Calculated properties

RbRaAsS$_{4}$ [P2$_{1}$/m, No. 11]
functional: r2SCAN+rVV10
V$_{zz}$(Rb): -2.67 ×10²¹ V/m²
(V$_{xx}$ − V$_{yy}$)/V$_{zz}$ at the Rb site: 0.53
magnitude of e²qQ/h at the Rb site: 8.63 MHz
highest nuclear quadrupole resonance frequency of rubidium: 4.52 MHz
V$_{zz}$(Ra): -14.5 ×10²¹ V/m²
(V$_{xx}$ − V$_{yy}$)/V$_{zz}$ at the Ra site: 0.11

FrTaCl$_{6}$ [C2/c, No. 15]
functional: r2SCAN+rVV10
V$_{zz}$(Fr): -1.74 ×10²¹ V/m²
(V$_{xx}$ − V$_{yy}$)/V$_{zz}$ at the Fr site: 0.84
V$_{zz}$(Ta): -1.40 ×10²¹ V/m²
(V$_{xx}$ − V$_{yy}$)/V$_{zz}$ at the Ta site: 0.55
magnitude of e²qQ/h at the Ta site: 107 MHz
highest nuclear quadrupole resonance frequency of tantalum: 22.3 MHz